Simulation summary

r²SCAN predicts that CePd2GeSi in I4mm has a computed E$_{gap}$ of 0.0 eV.
HSE06 predicts that VHTe$_2$ in R3m has a computed E$_{gap}$ of 1.3 eV.
r²SCAN gives RaZnCm$_2$S$_5$ in I4/mcm an occupied S 3p band center relative to the valence band maximum of -2.19 eV.
r2SCAN+U gives Sr$_2$MnPdO$_6$ in R$\bar{3}$ a V/N of 12 A^3/atom.
r2SCAN shifted to the HSE06 gap predicts that RbAuF$_6$ in R$\bar{3}$m has an energy at which direct absorption first reaches 1 per micrometre of 4.71 eV, a computed absorption edge offset above E$_g$ of 0.23 eV, an energy at which direct absorption first reaches 10 per micrometre of 5.86 eV, a 589 nm absorption coefficient due to k-conserving transitions of 0.00 per μm and a η$_{max}$ of an ideal 0.5 μm thick solar cell (direct transitions only) of 0.0 %.
r²SCAN gives ScCu$_4$Si$_2$ in P4$_2$/mnm a nearest-neighbour bond length d(Cu–Si) of 2.36 Å and a nearest-neighbour bond length d(Sc–Si) of 2.83 Å.
r²SCAN gives LaScSe$_2$ in R3m an absorption cross section per particle volume (C$_{abs}$/V) for a small sphere immersed in water, 400 to 700 nm of 22 μm²/μm³ and an absorption cross section per particle volume (C$_{abs}$/V) for a small sphere immersed in water, 700 to 1350 nm of 13 μm²/μm³.
r2SCAN+rVV10 gives Cs$_2$MgSe$_2$ in Ibam a rigidity modulus of 5.2 GPa, an elastic modulus of 14.4 GPa, a ν of 0.39, a mass per unit volume of 4.07 g/cm³, a B of 21.8 GPa and an elastic anisotropy (universal index) of 14.